Calculated properties

PbSiAs<sub>2</sub> [R3m], pressure: 4.5 GPa; PBE0 (remark: doubtful: the run may have ended in a false, metastable or unconverged electronic or spin state); theoretical band gap E<sub>g</sub> 0.0 eV
Ta<sub>8</sub>Nb<sub>2</sub>C<sub>5</sub> [C2/m], [100] axis strained uniaxially by +3%; PET-OMat-S (machine-learned potential); strain energy per atom 10.52 meV atom⁻¹; uniaxial stress (tension positive) 7.560 GPa